{"formula": "CoPSe", "sg": "P213", "case": "on the lattice of CoPS", "xc": "GGA-PBEsol", "Poisson's ratio (Voigt–Reuss–Hill average)": 0.252, "polycrystalline longitudinal sound velocity [km s⁻¹]": 7.804, "aggregate shear-wave velocity VS [km s⁻¹]": 4.491, "Debye temperature (elastic) [K]": 636.4}
{"formula": "CoPt2Cu3", "sg": "Pmmm", "xc": "GGA-PBEsol", "Poisson's ratio (Voigt–Reuss–Hill average)": 0.333, "polycrystalline longitudinal sound velocity [km s⁻¹]": 4.754, "aggregate shear-wave velocity VS [km s⁻¹]": 2.381, "Debye temperature (elastic) [K]": 342.1}
{"formula": "VMnFeGa", "sg": "F-43m", "xc": "rVV10", "Poisson's ratio (Voigt–Reuss–Hill average)": 0.282, "polycrystalline longitudinal sound velocity [km s⁻¹]": 6.643, "aggregate shear-wave velocity VS [km s⁻¹]": 3.659, "Debye temperature (elastic) [K]": 529.0}
{"formula": "Kr", "sg": "Fm-3m", "xc": "rVV10", "Poisson's ratio (Voigt–Reuss–Hill average)": 0.284}
{"formula": "pyrite IrO2", "xc": "r²SCAN", "Poisson's ratio (Voigt–Reuss–Hill average)": 0.293, "polycrystalline longitudinal sound velocity [km s⁻¹]": 6.468, "aggregate shear-wave velocity VS [km s⁻¹]": 3.501, "Debye temperature (elastic) [K]": 545.7}
{"formula": "Na2LiCoH6", "sg": "Fm-3m", "xc": "GGA-PBEsol", "Poisson's ratio (Voigt–Reuss–Hill average)": 0.174, "polycrystalline longitudinal sound velocity [km s⁻¹]": 6.333, "aggregate shear-wave velocity VS [km s⁻¹]": 3.979, "Debye temperature (elastic) [K]": 639.6}
{"formula": "B1 ScP", "xc": "GAM", "Poisson's ratio (Voigt–Reuss–Hill average)": 0.227, "polycrystalline longitudinal sound velocity [km s⁻¹]": 7.136, "aggregate shear-wave velocity VS [km s⁻¹]": 4.243, "Debye temperature (elastic) [K]": 528.9}
{"formula": "VCo2", "sg": "Immm", "xc": "GGA-PBEsol", "Poisson's ratio (Voigt–Reuss–Hill average)": 0.326, "polycrystalline longitudinal sound velocity [km s⁻¹]": 6.538, "aggregate shear-wave velocity VS [km s⁻¹]": 3.323, "Debye temperature (elastic) [K]": 500.3}
{"formula": "Li2O", "sg": "Fm-3m", "xc": "DFT-LDA", "Poisson's ratio (Voigt–Reuss–Hill average)": 0.167, "polycrystalline longitudinal sound velocity [km s⁻¹]": 9.322, "aggregate shear-wave velocity VS [km s⁻¹]": 5.894, "Debye temperature (elastic) [K]": 972.9}
{"formula": "CsNa2Bi", "sg": "Fm-3m", "xc": "DFT-LDA", "Poisson's ratio (Voigt–Reuss–Hill average)": 0.265, "polycrystalline longitudinal sound velocity [km s⁻¹]": 2.623, "aggregate shear-wave velocity VS [km s⁻¹]": 1.484, "Debye temperature (elastic) [K]": 155.2}
{"formula": "SiF4", "sg": "I-43m", "xc": "r²SCAN+D3(BJ)", "Poisson's ratio (Voigt–Reuss–Hill average)": 0.295}
{"formula": "Ni3Ag", "sg": "Pmm2", "xc": "GGA-PBEsol", "Poisson's ratio (Voigt–Reuss–Hill average)": 0.358, "polycrystalline longitudinal sound velocity [km s⁻¹]": 5.155, "aggregate shear-wave velocity VS [km s⁻¹]": 2.427, "Debye temperature (elastic) [K]": 354.8}
{"formula": "Sc2CoAl", "sg": "P4/mmm", "xc": "r²SCAN", "Poisson's ratio (Voigt–Reuss–Hill average)": 0.260, "polycrystalline longitudinal sound velocity [km s⁻¹]": 6.036, "aggregate shear-wave velocity VS [km s⁻¹]": 3.438, "Debye temperature (elastic) [K]": 436.9}
{"formula": "L12 AgCu3", "sg": "Pm-3m", "xc": "WC", "Poisson's ratio (Voigt–Reuss–Hill average)": 0.355, "polycrystalline longitudinal sound velocity [km s⁻¹]": 4.784, "aggregate shear-wave velocity VS [km s⁻¹]": 2.268, "Debye temperature (elastic) [K]": 325.0}
{"formula": "KHgF3", "sg": "Pm-3m", "xc": "r²SCAN", "Poisson's ratio (Voigt–Reuss–Hill average)": 0.395, "polycrystalline longitudinal sound velocity [km s⁻¹]": 3.830, "aggregate shear-wave velocity VS [km s⁻¹]": 1.596, "Debye temperature (elastic) [K]": 203.5}
{"formula": "MgTiNi4", "sg": "F-43m", "case": "keeping the MgZrNi4 lattice", "xc": "r²SCAN", "Poisson's ratio (Voigt–Reuss–Hill average)": 0.283, "polycrystalline longitudinal sound velocity [km s⁻¹]": 5.819, "aggregate shear-wave velocity VS [km s⁻¹]": 3.201, "Debye temperature (elastic) [K]": 450.4}
{"formula": "SrGeH6", "sg": "Fm-3m", "xc": "PBEsol+D3(BJ)-ATM", "Poisson's ratio (Voigt–Reuss–Hill average)": 0.329, "polycrystalline longitudinal sound velocity [km s⁻¹]": 4.470, "aggregate shear-wave velocity VS [km s⁻¹]": 2.256, "Debye temperature (elastic) [K]": 299.8}
{"formula": "Rh7Ag", "sg": "Fm-3m", "xc": "GGA-PBEsol", "Poisson's ratio (Voigt–Reuss–Hill average)": 0.289, "polycrystalline longitudinal sound velocity [km s⁻¹]": 5.955, "aggregate shear-wave velocity VS [km s⁻¹]": 3.244, "Debye temperature (elastic) [K]": 448.6}
{"formula": "Cs2PtBr6", "sg": "Fm-3m", "case": "keeping the Cs2NpBr6 lattice", "xc": "r²SCAN", "Poisson's ratio (Voigt–Reuss–Hill average)": 0.192, "polycrystalline longitudinal sound velocity [km s⁻¹]": 1.578, "aggregate shear-wave velocity VS [km s⁻¹]": 0.975, "Debye temperature (elastic) [K]": 94.58}
{"formula": "NbAgCu4", "sg": "F-43m", "xc": "r²SCAN", "Poisson's ratio (Voigt–Reuss–Hill average)": 0.306, "polycrystalline longitudinal sound velocity [km s⁻¹]": 5.347, "aggregate shear-wave velocity VS [km s⁻¹]": 2.829, "Debye temperature (elastic) [K]": 397.5}
{"formula": "Li2GeSe3", "sg": "Cm", "xc": "GGA-PBEsol", "Poisson's ratio (Voigt–Reuss–Hill average)": 0.366, "polycrystalline longitudinal sound velocity [km s⁻¹]": 2.860, "aggregate shear-wave velocity VS [km s⁻¹]": 1.313, "Debye temperature (elastic) [K]": 154.4}
{"formula": "V3W5", "sg": "Im-3m", "xc": "GGA-PBEsol", "Poisson's ratio (Voigt–Reuss–Hill average)": 0.318, "polycrystalline longitudinal sound velocity [km s⁻¹]": 5.358, "aggregate shear-wave velocity VS [km s⁻¹]": 2.770, "Debye temperature (elastic) [K]": 377.4}
{"formula": "Cd3PbSe4", "sg": "Pm-3m", "case": "keeping the Cd3PbS4 lattice", "xc": "r²SCAN", "Poisson's ratio (Voigt–Reuss–Hill average)": 0.342, "polycrystalline longitudinal sound velocity [km s⁻¹]": 4.364, "aggregate shear-wave velocity VS [km s⁻¹]": 2.140, "Debye temperature (elastic) [K]": 255.7}
{"formula": "Cr6GaP", "sg": "Pm-3", "xc": "HSEsol", "Poisson's ratio (Voigt–Reuss–Hill average)": 0.261, "polycrystalline longitudinal sound velocity [km s⁻¹]": 8.100, "aggregate shear-wave velocity VS [km s⁻¹]": 4.608, "Debye temperature (elastic) [K]": 689.2}
{"formula": "Ga2Al4N3As3", "sg": "Cm", "xc": "PET-OMAD-S (machine-learned potential)", "Poisson's ratio (Voigt–Reuss–Hill average)": 0.273, "polycrystalline longitudinal sound velocity [km s⁻¹]": 5.215, "aggregate shear-wave velocity VS [km s⁻¹]": 2.916, "Debye temperature (elastic) [K]": 379.4}
{"formula": "TiB12", "sg": "Fm-3m", "xc": "r²SCAN", "Poisson's ratio (Voigt–Reuss–Hill average)": 0.174, "polycrystalline longitudinal sound velocity [km s⁻¹]": 12.77, "aggregate shear-wave velocity VS [km s⁻¹]": 8.017, "Debye temperature (elastic) [K]": 1336}
{"formula": "He", "sg": "Fm-3m", "case": "at 4 GPa", "xc": "DFT-LDA", "Poisson's ratio (Voigt–Reuss–Hill average)": 0.305}
{"formula": "ZrCu3S4", "sg": "P-43m", "case": "on the lattice of ZrAg3S4", "xc": "GGA-PBEsol", "Poisson's ratio (Voigt–Reuss–Hill average)": 0.251}
{"formula": "NbRuCu4", "sg": "F-43m", "xc": "GGA-PBEsol", "Poisson's ratio (Voigt–Reuss–Hill average)": 0.325, "polycrystalline longitudinal sound velocity [km s⁻¹]": 5.777, "aggregate shear-wave velocity VS [km s⁻¹]": 2.945, "Debye temperature (elastic) [K]": 424.0}
{"formula": "Ag7Cu", "sg": "Fm-3m", "xc": "r²SCAN", "Poisson's ratio (Voigt–Reuss–Hill average)": 0.342, "polycrystalline longitudinal sound velocity [km s⁻¹]": 3.966, "aggregate shear-wave velocity VS [km s⁻¹]": 1.943, "Debye temperature (elastic) [K]": 254.5}
{"formula": "ZrBi", "sg": "P213", "xc": "r²SCAN", "Poisson's ratio (Voigt–Reuss–Hill average)": 0.288, "polycrystalline longitudinal sound velocity [km s⁻¹]": 3.984, "aggregate shear-wave velocity VS [km s⁻¹]": 2.172, "Debye temperature (elastic) [K]": 248.2}
{"formula": "LiTiRhSn", "sg": "F-43m", "case": "keeping the LiZrRhSn lattice", "xc": "DFT-LDA", "Poisson's ratio (Voigt–Reuss–Hill average)": 0.283, "polycrystalline longitudinal sound velocity [km s⁻¹]": 4.841, "aggregate shear-wave velocity VS [km s⁻¹]": 2.662, "Debye temperature (elastic) [K]": 350.9}